Calculated properties

With r²SCAN, we obtain for the (11-20) surface plane of hexagonal ordered Hf0.5Ti0.5Pd2Al (space group P-6m2) (8.4 Å thick layer) a D(E) averaged from about 0.2 eV below to about 0.2 eV above EF of 0.682 states/eV per atom.
Calculations on tetragonal MgSc2Pd3 (space group P4/mmm) with r²SCAN yield a unit-cell parameter a of 3.305 angstrom and a c-axis length of 9.455 angstrom.
With SevenNet-l3i5 (machine-learned potential), we obtain for monoclinic IrAgAuZn6 (space group Cm) an average volume per atom of 15.2 Å³ per atom.
With optB86b-vdW+SOC, we obtain for the (001) surface plane of tetragonal Np2Se5 (space group P4_2/nmc) (5.2 Å thick layer) (remark: doubtful: it includes the strain energy of another functional's geometry) a surface energy γ of 0.63 J/m².